Q: What does DFT-HSE06 give for a Co atom occupying a Si lattice site in 4H-SiC (4H polytype, charge 0, spin 1/2, on the hexagonal site of Si, about Cs symmetry, nucleus: C with 3 Si at 1.88 to 1.90 Å and 1 Co at 1.93 Å, 1.93 Å from the atom with the most spin) (remark: may be spin-contaminated)?
A: The ¹³C Fermi contact term a is -44.3 MHz, the dipolar part of the ¹³C hyperfine interaction, (A∥ − A_iso)/2 is -16.1 MHz, the N↑ − N↓ in the atom's Voronoi cell is -0.180 electrons, the Ns↑ − Ns↓ in the atom's PAW sphere is -0.010 electrons and the p-orbital spin population in the atom's PAW sphere is -0.108 electrons.